With r2SCAN, we obtain for Na substituting for Ta in Ba2LaTaO6 [R-3] (1 in 4) (remark: doubtful) a total magnetic moment per cell of 2 μB.